Simulation summary

1. InGa$_2$P$_2$As (#156), neutral vacant Ga site (Va$_\text{Ga}$) (site 3 of 4), 36 atoms/cell: r²SCAN mean outward shift of the defect site's first shell of neighbours -0.248 Å, largest shift of a host atom 0.363 Å
2. Y$_2$Ir$_3$Ga (#166), neutral antisite Ga on the Ir sublattice (Ga$_\text{Ir}$), 24-atom supercell, elemental reference states: r²SCAN defect formation energy 0.40 eV
3. Pt3Ag2 (P1), Li substituting for Ag (site 3 of 4), 1 in 12: r²SCAN substitution energy -1.26 eV
4. SrIn$_2$SnO$_6$, slab model of the (11$\bar{2}$0) surface, approximately 11 Å thick, indexed in the ordered unit cell, with Se on the outermost O sites: HSE calculated band gap 2.60 eV
5. TiVSn$_2$Se$_8$ (#1), I replacing Se (I$_\text{Se}$) (site 6 of 8), sublattice concentration 1/16: r²SCAN+D3(BJ) density of states within about 0.4 eV of the Fermi level 0.301 states/eV per atom, spin polarisation near the Fermi level 34.32 %, net spin moment of the cell 2.785 μB, largest spin moment on one atom 1.559 μB
6. Zr$_4$PtGa (#97): r²SCAN density of states within about 0.2 eV of the Fermi level 0.985 states/eV per atom
7. Sr$_2$Cu$_3$O$_5$(100) slab (#65), slab thickness = 5.8 Å: r²SCAN+D3(BJ) calculated band gap 0.00 eV
8. HfZr$_4$Se$_7$Te$_3$ (#156): HSE06+D3(BJ) (remark: doubtful: the average over energy may be far from the value at the Fermi level itself, and can even change the other way) density of states within about 0.4 eV of the Fermi level 0.156 states/eV per atom
9. Hf$_2$STe$_3$ (#12), 2D slab, 3-layer stack: HSE12 (remark: doubtful) electron affinity 4.69 eV
10. Lu$_2$CAt$_2$ (#164), 2D slab, 1L: rVV10 (remark: doubtful: the gap is so narrow that the bands may be crossed or inverted) calculated band gap 0.06 eV
11. Sc3Ni2Ga (P4/mmm): PET-OMat-S (machine-learned potential) volume 16.9 Å³/atom
12. Mg$_7$CdSi$_4$ (#215): HSE (remark: doubtful: it includes the strain energy of another functional's geometry) energy of formation -0.14 eV/atom